Computed values

1. Ti3MnPd4 (space group P4/mmm), -0.8% biaxial strain in the (001) plane: r²SCAN volume 14.7 Å^3/atom